CSi7 [P-4m2], +3% uniaxial strain along [110]; GFN1-xTB (tight binding); cell volume per atom: 19.0 Å³/atom